the reaction CH3CH2I* → CH2CH2I* + H* on Mo(110) precovered with 2.9 (CH3)3CN per nm², 1.75 nm² cell by rev-vdW-DF2 (remark: not checked against measurements; an adsorbed state may be short-lived) → ΔE_r (each adsorbed species calculated separately) -0.20 eV
Ru(101̄0) with 1.1 F/nm² on the terrace, etch step *RuO + *F → RuOF(g) (the Ru is an adatom, and takes F from the terrace), surface area of 0.92 nm² per cell by rev-vdW-DF2//r²SCAN+rVV10 (remark: not checked against measurements; its electronic state is in doubt; r2SCAN+rVV10's magnetism here may be an artefact; the product is barely a minimum) → surface reaction energy before product desorption 0.45 eV
cleavage of HCN* into CH* + N* on a D0₂₃ ZrAl₃(110) slab terminated by Al by RPBE//rev-vdW-DF2 (remark: not checked against measurements) → ΔE_r (each adsorbed species calculated separately) -0.76 eV
amorphous SiOCN with 11% H (modelled as Si40O40N18C10H14), reaction Si-O + CH3OH → Si-OCH3 + H-O of one molecule with one Si-O bond, at one 1.68 Å bond picked for a low product, with the attacked Si bonded to 2 O, 1 N and 1 C, and the leaving O to 2 Si at an angle of 153° to the bond by r²SCAN on r²SCAN+rVV10 geometries (remark: the same calculation in r2SCAN+rVV10 missed its lab check on reaction energies; the glass is a bond-switching model) → reaction energy ΔE referenced to the isolated molecule and the bare glass, negative if favorable -0.54 eV
decomposition CH₂CCHCHCHCHCC* → CCHCHCHCHCC* + CH₂* on θ-CuAl₂(101) with Al/Cu termination by rev-vdW-DF2 (remark: not checked against measurements) → ΔE_r (each adsorbed species calculated separately) 0.67 eV
GaN(0001) with 0.75 ML F (relative to top-layer Ga), ligand transfer F* + Si(CH3)4 → CH3* + SiF(CH3)3, which hands CH3 to a top Ga atom (originally bonded to 3 N and 3 F), surface area of 1.40 nm² per cell by ωB97M-V//r²SCAN+rVV10 (remark: not checked against measurements; other bonds change too; the polar slab has an unscreened field) → ΔE_rxn (separated reactants → separated products) -0.77 eV, desorption energy of the volatile product 0.92 eV
LaAlO₃ (amorphous), reaction La-O + HBr → La-Br + H-O of one molecule with one La-O bond, at one 2.45 Å bond chosen for a low-lying TS, where the attacked La has 7 O neighbors and the leaving O has 1 Al and 2 La, at 96° and 122° to the bond by r²SCAN on r²SCAN+rVV10 geometries (remark: the same calculation in r2SCAN+rVV10 missed its lab check on reaction energies; a learned potential made the glass; other bonds change too; the search is unsure in glasses with a metal; the molecule falls apart with no barrier; the attacked bond doesn't fully break; includes a lasting rearrangement of the glass) → reaction energy ΔE referenced to the isolated molecule and the bare glass, negative if favorable -0.58 eV
cyclo[CH(CH₂CH₃)CH₂CH₂CH₂CH₂]* + * → cyclo[C(CH₂CH₃)CH₂CH₂CH₂CH₂]* + H* on CoSi₂(110) (Co/Si-terminated) by rev-vdW-DF2 (remark: not checked against measurements) → ΔE_r (each adsorbed species calculated separately) 0.40 eV
fluorinated (1̄11) facet of m-HfO₂ carrying 18.3 F per square nanometre, ligand transfer F* + HBr → Br* + HF, which hands Br to a top Hf atom (originally bonded to 5 F and 3 O), surface area of 1.31 nm² per cell by HSE06-D3(BJ)//r²SCAN+rVV10 (remark: not checked against measurements; a surface atom is also pulled from its site; other bonds change too; the starting site has a lower form; the surface is metastable, as it has a lower form) → reaction energy from the separated reactants to the adsorbed products, before desorption -0.21 eV
Hf₂Si₂O₅N₂ (amorphous), reaction Si-O + NH3 → Si-NH2 + H-O of one molecule with one Si-O bond, lowest identified by screening such bonds by rev-vdW-DF2 on r²SCAN+rVV10 geometries (remark: the same calculation in r2SCAN+rVV10 missed its lab check on reaction energies; a learned potential made the glass; the search is unsure in glasses with a metal) → reaction energy ΔE referenced to the isolated molecule and the bare glass, negative if favorable -0.19 eV
CHNC(a) → CH(a) + CN(a) on the platinum (111) surface by optB88-vdW//rev-vdW-DF2 (remark: not checked against measurements) → ΔE_r (each adsorbed species calculated separately) -0.35 eV
decomposition of surface-bound Si₂H₆ to surface-bound SiH₃SiH₂ and H on Rh(211) with 5.6 coadsorbed Cl atoms per nm², in-plane cell area 1.07 nm² by RPBE//rev-vdW-DF2 (remark: not checked against measurements; an adsorbed state may be short-lived; only a state on top of the layer, and a chemisorbed one may have been missed; it may split as it lands; a bond is so stretched that an adsorbate may be little more than its pieces) → ΔE_r (each adsorbed species calculated separately) -0.99 eV
amorphous SiO₂ with one OH group per six Si atoms (Si₃₆O₇₅H₆ model), reaction Si-OH + CH3OH → Si-OCH3 + H2O of one molecule with one Si-OH bond, one representative site: d(Si–O) = 1.61 Å, ∠Si–O–H = 122°, attacked Si neighbors 4 O, leaving O neighbors 1 H + 1 Si by r²SCAN+rVV10 (remark: this method missed its lab check on reaction energies; the glass is a bond-switching model) → energy change on reaction (starting from the free gas and the empty glass, by-product lost to the gas phase, negative if energetically favoured) 0.07 eV
Si(100)-(2×1), with one H on each dimer atom, etch step (*Si)2(*SiH)SiH + Br(g) → (*Si)2(*SiH)Si• + HBr(g) (Br• taking H), 1.18 nm² cell by HSE06-D3(BJ)//r²SCAN+rVV10 with a ωB97M-V cluster correction (remark: not checked against measurements; without the halogen atom's spin-orbit coupling) → ΔE (separated reactants → separated products) -0.27 eV
surface reaction CH₃CH₂I* → CH₃CHI* + H* over Ir(111) in the presence of 3.1 adsorbed acac groups per nm², 1.61 nm² cell, acac: acetylacetonate by optB88-vdW//rev-vdW-DF2 (remark: not checked against measurements; the layer rearranges into a higher form than its reference, and a lower one may exist; the layer rearranges into a lower form than its reference; the layer has a lower arrangement that the search missed; the search may have missed a lower arrangement of the layer) → ΔE_r (each adsorbed species calculated separately) 0.97 eV
α-quartz SiO₂(0001) slab terminated with 9.7 fluorine atoms per nm², etch step (*O)2SiF2 + HF(g) + H2O(g) → (*O)SiF3 + *OH + H2O(g) (HF breaking the Si-O back bond, with H2O as the proton's relay), simulation cell of 1.44 nm² by HSE06-D3(BJ)//r²SCAN+rVV10 (remark: not checked against measurements; a state may be no true minimum) → ΔE (separated reactants → separated products) 0.10 eV
the reaction Si(CH3)2(N(C(CH3)(NCH3))(CH3))* → Me-amd* + Si(CH3)2* on Co(0001), Me-amd: N,N'-dimethylacetamidinate by r²SCAN+rVV10//rev-vdW-DF2 (remark: not checked against measurements) → ΔE_r (each adsorbed species calculated separately) 0.04 eV
the reaction cyclo[CH(SiH3)CHCHCHCH]* → (Cp)* + SiH3* on Ni/Si-terminated NiSi(010) (axes b < a < c) by RPBE//rev-vdW-DF2 (remark: not checked against measurements; a pose with a barely broken bond is lower) → ΔE_r (each adsorbed species calculated separately) -0.20 eV
SiF₄* → SiF₃* + F* on Cl-precovered, Si-terminated TaSi₂(101̄2) (3.9 Cl/nm²), in-plane cell area 1.53 nm² by rev-vdW-DF2 (remark: not checked against measurements) → ΔE_r (each adsorbed species calculated separately) -0.40 eV
the reaction CH3CH(CH3)N* → CH3C(CH3)N* + H* on Al/Cu-terminated η2-CuAl(001) (axes b < c < a) by rev-vdW-DF2 (remark: not checked against measurements) → ΔE_r (each adsorbed species calculated separately) -0.22 eV
H-covered Ge(001)-2×1, strained by −1.5% in its plane, reaction H* + H* → H2(g) (recombinative desorption) at neighbouring atoms of two dimers in one row (Ge-H and Ge-H), 2.48 nm² cell by HSE06-D3(BJ)//r²SCAN+rVV10 with a ωB97M-V cluster correction (remark: not checked against measurements) → reaction energy including product desorption 1.79 eV
ring opening of adsorbed cyclo[C(CH₃)N(CH₃)SiN(CH₃)] to SiN(C(CH₃)(NCH₃))(CH₃)* on Ni(111) by rev-vdW-DF2 (remark: not checked against measurements) → ΔE_r (each adsorbed species calculated separately) -0.20 eV
SiH₃CH₃* → SiH₂CH₃* + H* step on a CoSi(100) slab with Co/Si termination and 0.6 iPr-dad per nm² already adsorbed, 1.56 nm² cell, iPr-dad: 1,4-diisopropyl-1,4-diazabutadiene by optB88-vdW//rev-vdW-DF2 (remark: not checked against measurements; an adsorbed state may be short-lived; it may split as it lands) → ΔE_r (each adsorbed species calculated separately) -0.42 eV
bare (11̄02)-oriented α-Al₂O₃ surface, etch step *OH + *OH → *O + H2O(g) (H2O forming from OH and a neighbouring OH; once the site has reacted with 2 HF), simulation cell of 1.22 nm² by rev-vdW-DF2//r²SCAN+rVV10 (remark: not checked against measurements; the initial surface may have a lower form; the product is barely a minimum) → ΔE to the adsorbed products, before desorption 1.53 eV